the aqueous cleavage of the Hf-O bond of Hf(OH)2F-OHf(OH)3 (a cluster model of HfO2) by H2O2 (keeping its O-O bond), 3 further explicit waters, etchant at 1 mol/L, a path on which the metal first binds the new group / PBE0-D3(BJ)/SMD//B3LYP-D4 (remark: this method missed its lab check; includes the metal's uptake of water; the metal may hold too few waters; forms with a further bridge, which can be much lower, were left out) / Gibbs energy of the reactant complex relative to the separated reactants (25 °C) -72.4 kJ/mol / Gibbs energy of the first transition state relative to the separated reactants (Hf-O forms, 25 °C) -54.3 kJ/mol / Gibbs energy of the first intermediate relative to the separated reactants (with the bond whole and a new group other than water on the metal, 25 °C) -89.0 kJ/mol / Gibbs energy of the second transition state relative to the separated reactants (H transfer, 25 °C) -87.8 kJ/mol / Gibbs energy of the third transition state relative to the separated reactants (H transfer, 25 °C) -93.6 kJ/mol
aqueous cleavage of the Ga-O bond of Ga(OH)2(H2O)-OZn(OH)(H2O)2 (a cluster model of an oxide of In, Ga, Zn or Sn, such as IGZO or ITO) by acid hydrolysis with H3O⁺, 1 M etchant, +3 explicit H2O, hydrolytic cleavage / ωB97M-V/C-PCM//B3LYP-D4 (remark: this method missed its lab check; includes the metal's uptake of water; the metal may hold too few waters; forms with a further bridge, which can be much lower, were left out) / Gibbs energy of the reactant complex relative to the separated reactants (25 °C) -69.9 kJ/mol / Gibbs energy of the transition state relative to the separated reactants (Ga-O forms, Ga-O breaks and H transfer, 25 °C) -11.5 kJ/mol / Gibbs energy of the product complex relative to the separated reactants (25 °C) -59.9 kJ/mol
scission by aqueous OH⁻ of the Zr–N bond in a ZrF3-NH2 cluster modeling the oxidized surface of zirconium nitride, 1 M etchant, +3 explicit H2O, hydrolytic cleavage / r²SCAN-D4/SMD//B3LYP-D4 (remark: this method missed its lab check; includes the metal's uptake of water; the metal may hold too few waters) / Gibbs energy of the reactant complex relative to the separated reactants (25 °C) -183.4 kJ/mol / Gibbs energy of the transition state relative to the separated reactants (Zr-N breaks, 25 °C) -140.4 kJ/mol / Gibbs energy of the product complex relative to the separated reactants (25 °C) -178.0 kJ/mol
Sn-O bond breaking by H2O in the water-solvated SnF3-OSn(OH)3 cluster model of SnO2, microsolvated by 3 additional waters, hydrolysis in pure water / r²SCAN-D4/SMD//B3LYP-D4 (remark: this method missed its lab check; includes the metal's uptake of water; the metal may hold too few waters; forms with a further bridge, which can be much lower, were left out) / Gibbs energy of the reactant complex relative to the separated reactants (25 °C) -185.4 kJ/mol / Gibbs energy of the transition state relative to the separated reactants (Sn-O breaks, 25 °C) -118.3 kJ/mol / Gibbs energy of the product complex relative to the separated reactants (25 °C) -154.8 kJ/mol
the aqueous cleavage of the Si-Si bond of SiH(OH)2-SiH3 (a cluster model of silicon) by water (helped by NH3), 3 further explicit waters, etchant at 1 mol/L, associative path / LC-ωPBE-D3(BJ)/SMD//B3LYP-D4 (remark: this method missed its lab check) / Gibbs energy of the reactant complex relative to the separated reactants (25 °C) 12.5 kJ/mol / Gibbs energy of the first intermediate relative to the separated reactants (adduct, 25 °C) 55.4 kJ/mol / Gibbs energy of the second intermediate relative to the separated reactants (adduct, 25 °C) 44.8 kJ/mol / Gibbs energy of the third transition state relative to the separated reactants (Si-Si breaks, 25 °C) 64.0 kJ/mol / Gibbs energy of the third intermediate relative to the separated reactants (with the bond broken and a new group on the center, 25 °C) 32.7 kJ/mol / Gibbs energy of the fourth transition state relative to the separated reactants (H transfer, 25 °C) 33.2 kJ/mol
splitting of the silicon–nitrogen bond of SiF2-NH in the SiF2NH(SiH2NH)3 ring, a molecular model of silicon nitride, on reaction with HF in water, microsolvated by 3 extra waters, 1 mol/L etchant, associative route / LC-ωPBE-D3(BJ)/SMD//B3LYP-D4 (remark: this method missed its lab check) / Gibbs energy of the reactant complex relative to the separated reactants (25 °C) 29.6 kJ/mol / Gibbs energy of the first transition state relative to the separated reactants (Si-F forms and H transfer, 25 °C) 35.5 kJ/mol / Gibbs energy of the first intermediate relative to the separated reactants (adduct, 25 °C) -2.2 kJ/mol / Gibbs energy of the second transition state relative to the separated reactants (H transfer, 25 °C) 11.6 kJ/mol / Gibbs energy of the second intermediate relative to the separated reactants (adduct, 25 °C) -11.9 kJ/mol / Gibbs energy of the third transition state relative to the separated reactants (Si-O forms, 25 °C) 18.4 kJ/mol
combined attack of H3PO4 and H3O⁺ on Si(OH)3–OB(OH)2 with Si–O bond rupture in water (molecular model of borosilicate glass), microsolvated by 3 additional H2O, c(preassociated etchant) = 1 mol/L, associative path / ωB97M-V/C-PCM//B3LYP-D4 (remark: this method missed its lab check) / Gibbs energy of the reactant complex relative to the separated reactants (25 °C) 36.8 kJ/mol / Gibbs energy of the first transition state relative to the separated reactants (Si-O forms, 25 °C) 53.1 kJ/mol / Gibbs energy of the first intermediate relative to the separated reactants (adduct, 25 °C) 38.6 kJ/mol / Gibbs energy of the second transition state relative to the separated reactants (H transfer, 25 °C) 79.1 kJ/mol / Gibbs energy of the second intermediate relative to the separated reactants (adduct, 25 °C) 66.6 kJ/mol / Gibbs energy of the third transition state relative to the separated reactants (Si-O breaks, 25 °C) 68.0 kJ/mol
aqueous cleavage of the Si-Si bond of SiF2-Si on an edge of a ten-atom cage cut from silicon and capped with H, as on a (100) face (a cluster model of silicon) by acid hydrolysis with H3O⁺, microsolvated by 3 extra waters, 1 mol/L etchant, associative route / ωB97M-V/C-PCM//B3LYP-D4 (remark: this method missed its lab check; probably too high, as the hydronium must stay beside the bond) / Gibbs energy of the reactant complex relative to the separated reactants (25 °C) 46.6 kJ/mol / Gibbs energy of the first intermediate relative to the separated reactants (adduct, 25 °C) 81.2 kJ/mol / Gibbs energy of the second intermediate relative to the separated reactants (adduct, 25 °C) 113.7 kJ/mol / Gibbs energy of the third intermediate relative to the separated reactants (with the bond broken and a new group on the center, 25 °C) 150.2 kJ/mol / Gibbs energy of the product complex relative to the separated reactants (25 °C) -38.1 kJ/mol
scission by aqueous OH⁻ of the Hf–N bond in a Hf(OH)3-NH2 cluster modeling the oxidized surface of hafnium nitride, 1 M etchant, +3 explicit H2O, hydrolytic cleavage / DLPNO-CCSD(T)/CBS//B3LYP-D4 plus ωB97M-V/SMD solvation (remark: this method missed its lab check; includes the metal's uptake of water; the metal may hold too few waters) / Gibbs energy of the reactant complex relative to the separated reactants (25 °C) -149.7 kJ/mol / Gibbs energy of the transition state relative to the separated reactants (Hf-N breaks, 25 °C) -99.6 kJ/mol / Gibbs energy of the product complex relative to the separated reactants (25 °C) -132.9 kJ/mol
aqueous-phase Si–F hydrolysis of Si(OH)3-F by H2O, associative route in pure H₂O, 2 explicit waters in addition to the reactants / ωB97M-V/SMD//B3LYP-D4 (remark: this method missed its lab check) / Gibbs energy of the reactant complex relative to the separated reactants (25 °C) 9.1 kJ/mol / Gibbs energy of the first transition state relative to the separated reactants (Si-O forms, 25 °C) 37.6 kJ/mol / Gibbs energy of the first intermediate relative to the separated reactants (adduct, 25 °C) 36.8 kJ/mol / Gibbs energy of the second intermediate relative to the separated reactants (adduct, 25 °C) 65.8 kJ/mol / Gibbs energy of the third transition state relative to the separated reactants (Si-F breaks and 2 H transfers, 25 °C) 78.1 kJ/mol / Gibbs energy of the product complex relative to the separated reactants (25 °C) 36.8 kJ/mol
the aqueous cleavage of the Ge-Ge bond of Ge(OH)3-GeH3 (a cluster model of germanium) by HF with H3O⁺, 3 further explicit waters, etchant at 1 mol/L, its parts already together, associative path / r²SCAN-D4/SMD//B3LYP-D4 (remark: this method missed its lab check) / Gibbs energy of the reactant complex relative to the separated reactants (25 °C) 10.6 kJ/mol / Gibbs energy of the first transition state relative to the separated reactants (Ge-F forms and 2 H transfers, 25 °C) 37.6 kJ/mol / Gibbs energy of the first intermediate relative to the separated reactants (adduct, 25 °C) 13.9 kJ/mol / Gibbs energy of the second transition state relative to the separated reactants (Ge-Ge breaks and 2 H transfers, 25 °C) 170.8 kJ/mol / Gibbs energy of the second intermediate relative to the separated reactants (with the bond broken and a new group on the center, 25 °C) 168.3 kJ/mol / Gibbs energy of the product complex relative to the separated reactants (25 °C) 18.3 kJ/mol
HBr attack on a Ti(OH)3-OTi(OH)3 cluster representing TiO2 with Ti–O bond rupture in aqueous medium, pathway with the new ligand coordinating to the metal first, 3 additional explicit waters, preformed etchant complex at 1 mol/L / ωB97M-V/C-PCM//B3LYP-D4 (remark: this method missed its lab check; includes the metal's uptake of water; the metal may hold too few waters; forms with a further bridge, which can be much lower, were left out) / Gibbs energy of the reactant complex relative to the separated reactants (25 °C) -47.8 kJ/mol / Gibbs energy of the first transition state relative to the separated reactants (Ti-Br forms, 25 °C) -2.1 kJ/mol / Gibbs energy of the intermediate relative to the separated reactants (with the bond whole and a new group other than water on the metal, 25 °C) -7.0 kJ/mol / Gibbs energy of the product complex relative to the separated reactants (25 °C) -2.0 kJ/mol
H3O⁺-mediated Si–O bond hydrolysis in Si(GeH3)3–OH (SiGe cluster model) in aqueous solution, microsolvated by 3 extra waters, 1 mol/L etchant, associative route / ωB97M-V/SMD//B3LYP-D4 (remark: this method missed its lab check; probably too high, as the hydronium must stay beside the bond) / Gibbs energy of the reactant complex relative to the separated reactants (25 °C) 31.8 kJ/mol / Gibbs energy of the intermediate relative to the separated reactants (adduct, 25 °C) 61.8 kJ/mol / Gibbs energy of the product complex relative to the separated reactants (25 °C) 27.5 kJ/mol
H2O2-mediated oxidation of the silicon model compound Si(SiH3)3–H at the Si–H bond in aqueous solution, etchant conc. 1 M, single-step oxidation, 6 added explicit H₂O / PBE0-D3(BJ)/SMD//B3LYP-D4 (remark: this method missed its lab check) / Gibbs energy of the reactant complex relative to the separated reactants (25 °C) 31.8 kJ/mol / Gibbs energy of the transition state relative to the separated reactants (Si-O forms, H-O forms, Si-H breaks and O-O breaks, 25 °C) 131.4 kJ/mol / Gibbs energy of the product complex relative to the separated reactants (25 °C) -371.1 kJ/mol
aqueous-phase rupture of the Sn–O linkage by H3PO4 in a tin-oxo photoresist modeled as the cluster Sn(CH3)(OH)2-OSn(OH)2CH3, microsolvated by 3 extra waters, 1 mol/L etchant, metal binds the entering ligand first / ωB97M-V/C-PCM//B3LYP-D4 (remark: this method missed its lab check; includes the metal's uptake of water; the metal may hold too few waters; forms with a further bridge, which can be much lower, were left out) / Gibbs energy of the reactant complex relative to the separated reactants (25 °C) -48.0 kJ/mol / Gibbs energy of the first transition state relative to the separated reactants (Sn-O forms, 25 °C) -27.6 kJ/mol / Gibbs energy of the intermediate relative to the separated reactants (with the bond whole and a new group other than water on the metal, 25 °C) -50.7 kJ/mol / Gibbs energy of the product complex relative to the separated reactants (25 °C) -58.2 kJ/mol
the aqueous cleavage of the Hf-O bond of Hf(OSiH3)2(OH)-OSiH3 (a cluster model of a silicate of Hf) by OH⁻, 3 further explicit waters, etchant at 1 mol/L, hydrolysis / ωB97M-V/C-PCM//B3LYP-D4 (remark: this method missed its lab check; includes the metal's uptake of water; the metal may hold too few waters; forms with a further bridge, which can be much lower, were left out) / Gibbs energy of the reactant complex relative to the separated reactants (25 °C) -118.5 kJ/mol / Gibbs energy of the transition state relative to the separated reactants (Hf-O breaks, 25 °C) -47.3 kJ/mol / Gibbs energy of the product complex relative to the separated reactants (25 °C) -87.7 kJ/mol
aqueous F⁻ attack breaking the Si-O bond of Si(CH2NH2)(OH)2-OSiH3 (cluster model of a low-k dielectric film or a silane monolayer), microsolvated by 3 extra waters, 1 mol/L etchant, associative route / ωB97M-V/C-PCM//B3LYP-D4 (remark: this method missed its lab check) / Gibbs energy of the reactant complex relative to the separated reactants (25 °C) 15.7 kJ/mol / Gibbs energy of the first transition state relative to the separated reactants (Si-F forms, 25 °C) 35.8 kJ/mol / Gibbs energy of the intermediate relative to the separated reactants (adduct, 25 °C) 23.0 kJ/mol / Gibbs energy of the second transition state relative to the separated reactants (Si-O breaks, 25 °C) 54.8 kJ/mol / Gibbs energy of the product complex relative to the separated reactants (25 °C) 29.2 kJ/mol
acid-mediated (H3O⁺) hydrolytic scission of the Si–O bond in aqueous Si(OH)3-OTi(OH)3 (a molecular model of titanium silicate), microsolvated by 3 extra waters, 1 mol/L etchant, associative route / r²SCAN-D4/SMD//B3LYP-D4 (remark: this method missed its lab check; includes the metal's uptake of water; the metal may hold too few waters; forms with a further bridge, which can be much lower, were left out) / Gibbs energy of the reactant complex relative to the separated reactants (25 °C) 2.2 kJ/mol / Gibbs energy of the first transition state relative to the separated reactants (Si-O forms and H transfer, 25 °C) 36.8 kJ/mol / Gibbs energy of the intermediate relative to the separated reactants (adduct, 25 °C) 36.5 kJ/mol / Gibbs energy of the second transition state relative to the separated reactants (Si-O breaks, 25 °C) 47.5 kJ/mol / Gibbs energy of the product complex relative to the separated reactants (25 °C) 19.4 kJ/mol
Ga–N bond cleavage in GaCl2(H2O)-NHGa(OH)2(H2O) (a cluster model of GaN) by HF together with H3O⁺ in aqueous solution, pathway with the new ligand coordinating to the metal first, 3 additional explicit waters, preformed etchant complex at 1 mol/L / ωB97M-V/C-PCM//B3LYP-D4 (remark: this method missed its lab check; includes the metal's uptake of water; the metal may hold too few waters; forms with a further bridge, which can be much lower, were left out) / Gibbs energy of the reactant complex relative to the separated reactants (25 °C) -44.3 kJ/mol / Gibbs energy of the first transition state relative to the separated reactants (Ga-F forms, 25 °C) -40.6 kJ/mol / Gibbs energy of the intermediate relative to the separated reactants (with the bond whole and a new group other than water on the metal, 25 °C) -46.3 kJ/mol / Gibbs energy of the second transition state relative to the separated reactants (Ga-N breaks, 25 °C) 5.3 kJ/mol / Gibbs energy of the product complex relative to the separated reactants (25 °C) -79.6 kJ/mol
cleavage of the Sc–O bond by H2O2 (O–O bond retained) in water for the Sc(OH)F(H2O)-OSc(OH)2(H2O) cluster model of Sc2O3, microsolvated by 3 extra waters, 1 mol/L etchant, metal binds the entering ligand first / PBE0-D3(BJ)/SMD//B3LYP-D4 (remark: this method missed its lab check; includes the metal's uptake of water; the metal may hold too few waters; forms with a further bridge, which can be much lower, were left out) / Gibbs energy of the reactant complex relative to the separated reactants (25 °C) -60.3 kJ/mol / Gibbs energy of the first transition state relative to the separated reactants (Sc-O forms, 25 °C) -33.7 kJ/mol / Gibbs energy of the first intermediate relative to the separated reactants (with the bond whole and a new group other than water on the metal, 25 °C) -62.6 kJ/mol / Gibbs energy of the second intermediate relative to the separated reactants (with the bond whole and a new group other than water on the metal, 25 °C) -68.8 kJ/mol / Gibbs energy of the third transition state relative to the separated reactants (Sc-O breaks, 25 °C) -38.1 kJ/mol / Gibbs energy of the product complex relative to the separated reactants (25 °C) -51.1 kJ/mol
Ge–Ge bond-breaking reaction of NH4⁺/HF2⁻ with Ge(GeH3)3-GeH3, a cluster model for germanium, in water, with 3 extra waters treated explicitly, 1 mol L⁻¹ preassembled etchant, direct pathway involving no adduct / r²SCAN-D4/SMD//B3LYP-D4 (remark: this method missed its lab check) / Gibbs energy of the reactant complex relative to the separated reactants (25 °C) 27.5 kJ/mol / Gibbs energy of the transition state relative to the separated reactants (Ge-F forms, Ge-Ge breaks and H transfer, 25 °C) 168.4 kJ/mol / Gibbs energy of the product complex relative to the separated reactants (25 °C) 64.3 kJ/mol
aqueous Si-N acid hydrolysis of Si(NH2)3-NH2 (SiN cluster model) with H3O⁺, associative path, 1 extra explicit water, 1 M etchant / ωB97M-V/SMD//B3LYP-D4 (remark: this method missed its lab check; with so few waters the separated reactants lie too high, so the etchant seems too reactive) / Gibbs energy of the reactant complex relative to the separated reactants (25 °C) -49.9 kJ/mol / Gibbs energy of the first transition state relative to the separated reactants (Si-O forms, 25 °C) -26.7 kJ/mol / Gibbs energy of the first intermediate relative to the separated reactants (adduct, 25 °C) -32.9 kJ/mol / Gibbs energy of the second transition state relative to the separated reactants (2 H transfers, 25 °C) -17.6 kJ/mol / Gibbs energy of the second intermediate relative to the separated reactants (adduct, 25 °C) -113.0 kJ/mol / Gibbs energy of the third transition state relative to the separated reactants (Si-N breaks, 25 °C) -80.4 kJ/mol
Si-Ge bond breaking by H2O in the water-solvated SiH2(GeH3)-GeH3 cluster model of SiGe, 4 additional explicit water molecules, pure water, direct pathway without an adduct / r²SCAN-D4/SMD//B3LYP-D4 (remark: this method missed its lab check) / Gibbs energy of the reactant complex relative to the separated reactants (25 °C) 22.0 kJ/mol / Gibbs energy of the first transition state relative to the separated reactants (Si-O forms, Si-Ge breaks and H transfer, 25 °C) 115.8 kJ/mol / Gibbs energy of the intermediate relative to the separated reactants (with the bond broken and a new group on the center, 25 °C) 88.4 kJ/mol / Gibbs energy of the second transition state relative to the separated reactants (2 H transfers, 25 °C) 84.3 kJ/mol / Gibbs energy of the product complex relative to the separated reactants (25 °C) -23.1 kJ/mol
aqueous oxidation of the Si-H bond of Si-H on the dimer of a nine-atom cage cut from Si(100) and capped with H (a cluster model of silicon) by ClO⁻, 1 M etchant, +3 explicit H2O, multi-step oxidation / r²SCAN-D4/SMD//B3LYP-D4 (remark: this method missed its lab check) / Gibbs energy of the reactant complex relative to the separated reactants (25 °C) 29.0 kJ/mol / Gibbs energy of the first transition state relative to the separated reactants (Si-O forms, 25 °C) 45.6 kJ/mol / Gibbs energy of the intermediate relative to the separated reactants (adduct, 25 °C) 36.5 kJ/mol / Gibbs energy of the second transition state relative to the separated reactants (H-O forms, Si-H breaks and O-Cl breaks, 25 °C) 41.2 kJ/mol / Gibbs energy of the product complex relative to the separated reactants (25 °C) -360.2 kJ/mol
cleavage of the Sn–O bond by H2O2 (O–O bond retained) in water for the Sn(OH)2F-OSn(OH)3 cluster model of SnO2, microsolvated by 3 extra waters, 1 mol/L etchant, metal binds the entering ligand first / PBE0-D3(BJ)/SMD//B3LYP-D4 (remark: this method missed its lab check; includes the metal's uptake of water; the metal may hold too few waters; forms with a further bridge, which can be much lower, were left out) / Gibbs energy of the reactant complex relative to the separated reactants (25 °C) -73.7 kJ/mol / Gibbs energy of the first transition state relative to the separated reactants (Sn-O forms, 25 °C) -54.1 kJ/mol / Gibbs energy of the first intermediate relative to the separated reactants (with the bond whole and a new group other than water on the metal, 25 °C) -79.4 kJ/mol / Gibbs energy of the second transition state relative to the separated reactants (H transfer, 25 °C) -61.8 kJ/mol / Gibbs energy of the second intermediate relative to the separated reactants (with the bond whole and a new group other than water on the metal, 25 °C) -83.6 kJ/mol / Gibbs energy of the third transition state relative to the separated reactants (Sn-O breaks and H transfer, 25 °C) -38.8 kJ/mol
H3PO4 attack on a Sn(OH)3-OSn(OH)3 cluster representing SnO2 with Sn–O bond rupture in aqueous medium, no additional explicit H2O molecules, 1 mol/L etchant, path in which the incoming group first binds to the metal / LC-ωPBE-D3(BJ)/SMD//B3LYP-D4 (remark: this method missed its lab check; includes the metal's uptake of water; the metal may hold too few waters; forms with a further bridge, which can be much lower, were left out) / Gibbs energy of the reactant complex relative to the separated reactants (25 °C) -15.3 kJ/mol / Gibbs energy of the first transition state relative to the separated reactants (Sn-O forms and H transfer, 25 °C) -11.9 kJ/mol / Gibbs energy of the first intermediate relative to the separated reactants (with the bond whole and a new group other than water on the metal, 25 °C) -55.6 kJ/mol / Gibbs energy of the second transition state relative to the separated reactants (Sn-O forms and H transfer, 25 °C) -7.9 kJ/mol / Gibbs energy of the second intermediate relative to the separated reactants (with the bond whole and a new group other than water on the metal, 25 °C) -46.2 kJ/mol / Gibbs energy of the third transition state relative to the separated reactants (Sn-O breaks, 25 °C) -31.5 kJ/mol
the aqueous cleavage of the Zr-O bond of Zr(OH)3-OZr(OH)3 (a cluster model of ZrO2) by water, 2 further explicit waters, in pure water, hydrolysis / LC-ωPBE-D3(BJ)/SMD//B3LYP-D4 (remark: this method missed its lab check; includes the metal's uptake of water; the metal may hold too few waters; forms with a further bridge, which can be much lower, were left out) / Gibbs energy of the reactant complex relative to the separated reactants (25 °C) -60.4 kJ/mol / Gibbs energy of the product complex relative to the separated reactants (25 °C) -11.9 kJ/mol
aqueous Ge–O cleavage of GeH3-OH by the HF/H3O⁺ pair, microsolvated by 3 additional H2O, c(preassociated etchant) = 1 mol/L, associative path / DLPNO-CCSD(T)/CBS//B3LYP-D4 plus ωB97M-V/SMD solvation (remark: this method missed its lab check) / Gibbs energy of the reactant complex relative to the separated reactants (25 °C) 9.4 kJ/mol
aqueous-phase Ge–O bond scission in the cluster model Ge(GeH3)(OH)2–OGeH3 of native GeOx, etchant H3PO4, microsolvated by 3 extra waters, 1 mol/L etchant, associative route / ωB97M-V/SMD//B3LYP-D4 (remark: this method missed its lab check) / Gibbs energy of the reactant complex relative to the separated reactants (25 °C) 6.8 kJ/mol / Gibbs energy of the first transition state relative to the separated reactants (Ge-O forms and H transfer, 25 °C) 47.7 kJ/mol / Gibbs energy of the intermediate relative to the separated reactants (adduct, 25 °C) 26.6 kJ/mol / Gibbs energy of the product complex relative to the separated reactants (25 °C) 15.6 kJ/mol
Ge–H oxidation in Ge(SiH3)2(OH)–H (SiGe model cluster) by HO2⁻(aq), etchant conc. 1 M, single-step oxidation, 3 added explicit H₂O / ωB97M-V/C-PCM//B3LYP-D4 (remark: this method missed its lab check) / Gibbs energy of the reactant complex relative to the separated reactants (25 °C) 20.8 kJ/mol / Gibbs energy of the product complex relative to the separated reactants (25 °C) -358.5 kJ/mol
the aqueous cleavage of the Sn-O bond of Sn(OH)3-OZn(OH)(H2O)2 (a cluster model of an oxide of In, Ga, Zn or Sn, such as IGZO or ITO) by H2O2 (keeping its O-O bond), 3 further explicit waters, etchant at 1 mol/L, a path on which the metal first binds the new group / r²SCAN-D4/SMD//B3LYP-D4 (remark: this method missed its lab check; includes the metal's uptake of water; the metal may hold too few waters; forms with a further bridge, which can be much lower, were left out) / Gibbs energy of the reactant complex relative to the separated reactants (25 °C) -115.7 kJ/mol / Gibbs energy of the first transition state relative to the separated reactants (Sn-O forms, 25 °C) -71.0 kJ/mol / Gibbs energy of the first intermediate relative to the separated reactants (with the bond whole and a new group other than water on the metal, 25 °C) -102.0 kJ/mol / Gibbs energy of the second transition state relative to the separated reactants (2 H transfers, 25 °C) -91.9 kJ/mol / Gibbs energy of the second intermediate relative to the separated reactants (with the bond whole and a new group other than water on the metal, 25 °C) -117.0 kJ/mol / Gibbs energy of the third transition state relative to the separated reactants (Sn-O breaks, 25 °C) -68.4 kJ/mol
Si-O bond-breaking step in the wet etch of Si(CH3)2(OH)-OSiH3 (cluster model of an organosilicate low-k dielectric) by aqueous OH⁻ with N(CH3)4⁺, microsolvated by 3 additional H2O, c(preassociated etchant) = 1 mol/L, associative path / ωB97M-V/C-PCM//B3LYP-D4 (remark: this method missed its lab check) / Gibbs energy of the reactant complex relative to the separated reactants (25 °C) -13.2 kJ/mol / Gibbs energy of the first transition state relative to the separated reactants (Si-O forms, 25 °C) 45.1 kJ/mol / Gibbs energy of the intermediate relative to the separated reactants (adduct, 25 °C) 36.8 kJ/mol / Gibbs energy of the second transition state relative to the separated reactants (Si-O breaks, 25 °C) 43.7 kJ/mol / Gibbs energy of the product complex relative to the separated reactants (25 °C) -23.0 kJ/mol